{"formula": "Sr4Pt", "sg": "P2/m, monoclinic", "xc": "r²SCAN", "energy of formation [eV/atom]": -0.5}
{"formula": "MgAg2SnSe4", "sg": "I-42m", "xc": "MACE-MPA-0 (machine-learned potential)", "energy of formation [eV/atom]": -0.5}
{"formula": "SrPbF6", "sg": "R-3, rhombohedral", "xc": "SG4", "energy of formation [eV/atom]": -2.6}
{"formula": "BaMgCu", "sg": "P4/nmm, tetragonal", "xc": "r²SCAN", "energy of formation [eV/atom]": 0.0}
{"formula": "La3Y3MgIn2Al3", "sg": "Imm2, orthorhombic", "xc": "HSE06", "energy of formation [eV/atom]": -0.5}
{"formula": "inverse perovskite La3InO", "xc": "r²SCAN", "energy of formation [eV/atom]": -1.6}
{"formula": "Sc3Bi2", "sg": "R-3m, rhombohedral", "xc": "r²SCAN", "energy of formation [eV/atom]": -0.6}
{"formula": "La2PdSi3", "sg": "Pmm2, orthorhombic", "xc": "optB88-vdW", "remark": "doubtful: it includes the strain energy of another functional's geometry", "energy of formation [eV/atom]": -0.8}
{"formula": "LaAlGe", "sg": "P6/mmm, hexagonal", "xc": "r²SCAN", "energy of formation [eV/atom]": -0.7}
{"formula": "Ge3S5Te", "sg": "P31m, trigonal", "xc": "MACE-MPA-0 (machine-learned potential)", "remark": "doubtful: it includes the strain energy of another functional's geometry", "energy of formation [eV/atom]": -0.1}
{"formula": "HfTi2Pt4As4", "sg": "I-42m", "xc": "BEEF-vdW", "remark": "doubtful: it includes the strain energy of another functional's geometry", "energy of formation [eV/atom]": -0.6}
{"formula": "CrAlSe3", "sg": "Cmc21, orthorhombic", "xc": "r2SCAN+rVV10", "energy of formation [eV/atom]": -0.9}
{"formula": "ScGaTe3", "sg": "Cmc21, orthorhombic", "xc": "rVV10", "energy of formation [eV/atom]": -0.7}
{"formula": "AcLuTe3", "sg": "Cmcm, orthorhombic", "xc": "HSE06", "energy of formation [eV/atom]": -1.7}
{"formula": "LaZnGe", "sg": "P6/mmm, hexagonal", "xc": "mBEEF", "remark": "doubtful: it includes the strain energy of another functional's geometry", "energy of formation [eV/atom]": -0.5}
{"formula": "Ti3TeSe", "sg": "Cmcm, orthorhombic", "xc": "rVV10", "energy of formation [eV/atom]": -0.7}